When a substitutional cerium impurity at the zinc site in wurtzite ZnO (defect charge of +2) is calculated with GGA-PBEsol, the on-site force constant of Ce along the softest direction is 13.6 eV/Å², the middle eigenvalue of the on-site force-constant matrix of Ce is 19.9 eV/Å² and the on-site spring constant k_max of cerium in the direction of greatest stiffness is 19.9 eV/Å².